Task: estimate the PET-OMat-S (machine-learned potential) result for NbTi2ZrGe2 (P4mm, No. 99).
Answer: bulk modulus B_0 136 GPa

Task: estimate the SevenNet-0 (machine-learned potential) result for NbLuO4 (P2_1/c, No. 14).
Answer: bulk modulus B_0 176 GPa

Task: estimate the PET-MAD-S 1.6+D3(BJ) (machine-learned potential) result for Te4Sb3AsBr4 (Cm, No. 8).
Answer: bulk modulus B_0 17 GPa

Task: estimate the DFT (PBEsol) result for MgHf2Pd3 (P4/mmm).
Answer: bulk modulus B_0 119 GPa